First-principles data

According to r2SCAN, tetragonal FeZn$_2$Al (I4/mmm, #139) has an ω$_p$ of 3.27 eV, an rms Fermi velocity ⟨v_F²⟩^(1/2) of 4.61 ×10⁵ m/s, a ρ$_{0λ}$ product of 23.4 ×10⁻¹⁶ Ω m², a smallest principal plasma frequency of 3.09 eV, a maximum plasma frequency of 3.36 eV and a resistivity × MFP along the best axis of 21.5 ×10⁻¹⁶ Ω m².

At the r2SCAN level, Mg3Ga2 (R-3c) shows a number of electrons in occupied 4s states per Ga atom of 1.5, a normalized first moment of the occupied Ga 4s projected density of states about E$_F$ of -6.39 eV, a number of electrons in occupied 4p states per Ga atom of 3.3 and a normalized first moment of the occupied Ga 4p projected density of states about E$_F$ of -2.68 eV.

According to r2SCAN+rVV10, MgSb2 (Immm) has a wavelength of the dip in R(λ) of 520 nm and a R at the reflectance dip of 62 %.

At the r2SCAN+rVV10 level, monoclinic ReBr$_4$ (C2/m, #12) shows a volume per atom of 26.7 A^3/atom.

According to r2SCAN, W3Al (Cmcm) has an ω$_p$ of 3.24 eV, an rms Fermi velocity ⟨v_F²⟩^(1/2) of 4.92 ×10⁵ m/s, a ρ$_{0λ}$ product of 24.3 ×10⁻¹⁶ Ω m², a smallest principal plasma frequency of 2.45 eV, a maximum plasma frequency of 3.76 eV and a resistivity × MFP along the best axis of 17.2 ×10⁻¹⁶ Ω m².

According to r2SCAN+U+rVV10 shifted to the HSE06 gap, cubic Na$_4$FeI$_6$F (F$\bar{4}$3m, #216) has a refractive index in the long-wavelength limit of 1.87, an optical permittivity ε$_{opt}$ of 3.50, a real refractive index (589 nm) of 2.26, a direct absorption onset at α = 1 μm⁻¹ of 2.08 eV, a calculated absorption edge offset above E$_g$ of 0.30 eV and a direct absorption onset at α = 10 μm⁻¹ of 2.41 eV.

According to r2SCAN, orthorhombic YRuRh (Imma, #74) has a mean Bader basin volume V$_{Bader}$ of Y of 14.4 Å³, a mean Bader basin volume V$_{Bader}$ of Ru of 19.0 Å³ and a mean Bader basin volume V$_{Bader}$ of Rh of 19.5 Å³.

According to r2SCAN+rVV10 shifted to the HSE06 gap, trigonal Zr$_3$TeBr$_7$ (P3m1, #156) has a refractive index in the long-wavelength limit of 2.45, an optical permittivity ε$_{opt}$ of 6.02, a real refractive index (589 nm) of 2.69, an optical anisotropy Δn in the long-wavelength limit of 0.295, a birefringence at a wavelength of 589 nm of 0.110 and a direct absorption onset at α = 1 μm⁻¹ of 1.31 eV.